Computed values

| crystal | symmetry | system | method | remark | result |
|---|---|---|---|---|---|
| RbCl2 | I4/mmm | +3% biaxial strain in the (110) plane, other dimensions held | PBEsol | doubtful: two programs disagree under PBEsol | hole conductivity effective mass (directional harmonic mean) 2.312 m_e |
| Al6Se5S | P3m1 | -1.5% biaxial strain in the (0001) plane | GLLB-SC | - | hole conductivity effective mass (directional harmonic mean) 0.741 m_e |
| C20H46N2O2Zn2 | P-1 | - | r2SCAN+D3(BJ) | doubtful: the cell isn't fully relaxed | hole conductivity effective mass (directional harmonic mean) 2.662 m_e |
| LiNaGeTeO6 | R3 | -2% biaxial strain in the (0001) plane | HSE06 | doubtful | hole conductivity effective mass (directional harmonic mean) 5.047 m_e |
| ordered AlP0.5As0.5 | Pmn2_1 | +2.4% uniaxial strain along [010] | vdW-DF-cx | - | hole conductivity effective mass (directional harmonic mean) 0.385 m_e |
| HgNiF6 | R-3 | - | TASK | doubtful | hole conductivity effective mass (directional harmonic mean) 3.534 m_e |
| Al2SeSCl2 | Pm | +2.4% uniaxial strain along [010], other dimensions held | r2SCAN+D3(BJ) | - | hole conductivity effective mass (directional harmonic mean) 1.534 m_e; median optical transition energy 8.047 eV; energy difference ΔE with respect to the unstrained lattice 3.433 meV/atom; uniaxial stress σ (positive in tension) 1.964 GPa |
| Sn6H12N3OP | R3m | - | rVV10 | doubtful | hole conductivity effective mass (directional harmonic mean) 7.629 m_e |
| ordered Cs2AgP0.5As0.5 | Amm2 | - | LDA | - | hole conductivity effective mass (directional harmonic mean) 1.004 m_e |
| scheelite-type yttrium vanadate | I4_1/a | +2.4% biaxial strain in the (100) plane, other dimensions held | PBEsol | - | hole conductivity effective mass (directional harmonic mean) 2.251 m_e; mean in-plane stress (negative in compression) 7.213 GPa |
| Cs2InH5 | P4/mmm | - | PBEsol | - | hole conductivity effective mass (directional harmonic mean) 0.666 m_e; G_VRH 12.66 GPa; Young's modulus E in the Hill approximation 30.46 GPa; single-crystal elastic constant C11 34.64 GPa; single-crystal elastic constant C12 0.31 GPa |
| BaCa5O6 | C2/m | +3% biaxial strain in the (001) plane, other dimensions held | PBEsol | doubtful | hole conductivity effective mass (directional harmonic mean) 1.309 m_e |
| Al2Se3S2 | Cm | -2% uniaxial strain along [010] | MGGAC | doubtful | hole conductivity effective mass (directional harmonic mean) 3.250 m_e |
| PbCaSeS | P4mm | - | optB88-vdW | - | hole conductivity effective mass (directional harmonic mean) 0.123 m_e |
| Ge4SeTe3 | Pm | -0.8% uniaxial strain along [100] | r2SCAN | - | hole conductivity effective mass (directional harmonic mean) 0.123 m_e |
| Rb4HfO4 | I-42m | - | PBEsol | - | hole conductivity effective mass (directional harmonic mean) 8.391 m_e |